Computed values

Calculations on CHCHCCH* dissociation into CHCHC* and CH* on Rh(211) with rev-vdW-DF2 yield a breaking C–C bond length in the transition state of 2.39 Å, an absolute value of the transition-state imaginary frequency, frozen slab of 145 1/cm, a net Bader charge on the adsorbate in the activated complex of -0.68 e and a ZPE correction to E$_{a}$,fwd of -0.03 eV.

Calculations on CC(CF$_{3}$)O* dissociation into CF$_{3}$CO* and C* on Ru(0001) with rev-vdW-DF2 yield a breaking C–C bond length in the transition state of 2.00 Å, an absolute value of the transition-state imaginary frequency, frozen slab of 262 1/cm, a net Bader charge on the adsorbate in the activated complex of -1.04 e and a ZPE correction to E$_{a}$,fwd of -0.04 eV.

Calculations on cyclo[CCH(O)CCHCHCH](ads) → CCHCHCHCCHO(ads) on Mo(111) with rev-vdW-DF2 yield a breaking C–C bond length in the transition state of 2.35 Å, an absolute value of the transition-state imaginary frequency, frozen slab of 64 1/cm, a net Bader charge on the adsorbate in the activated complex of -2.16 e and a ZPE correction to E$_{a}$,fwd of -0.08 eV.

With rev-vdW-DF2, we obtain for CCO* dissociation into CO* and C* on Ir(211) a breaking C–C bond length in the transition state of 1.76 Å, an absolute value of the transition-state imaginary frequency, frozen slab of 458 1/cm, a net Bader charge on the adsorbate in the activated complex of -0.53 e and a ZPE correction to E$_{a}$,fwd of -0.03 eV.